Task: estimate the DSH result for Mo_{Te} in α-TeO₂ (space group P4₁2₁2, no. 92) (with 12.5% molybdenum).
Answer: calculated largest energy gap near the Fermi level 2.921 eV, calculated electronic gap between occupied and empty levels 2.921 eV and net spin magnetic moment per cell 2 Bohr magnetons
Experimentally, undoped TeO2 (α, P41212) has an optical gap of 3.75 eV.

Q: What does r2SCAN+rVV10 give for Ge substituting for Al in Fe6GaAl (space group P4/mmm) (1 in 4)?
A: The substitution energy E_sub is 0.29 eV.

Task: estimate the MACE-MPA-0 (machine-learned potential) result for CuPt₂NiAl₄ (space group Pmmm, no. 47) (remark: doubtful: it relaxed to a cell whose proportions differ from the given one's by over 8%).
Answer: ΔHf -0.69 eV atom⁻¹

Q: What does HSE06 give for the Mn₂Fe₅Co(100) surface (space group I4mm, no. 107) (9.8 Å thick film)?
A: The density of states N(E) averaged over approximately EF ± 0.2 eV is 0.285 states/eV per atom, the spin polarisation near the Fermi level is -21.92 % and the maximum atom-resolved spin moment is 3.888 Bohr magnetons.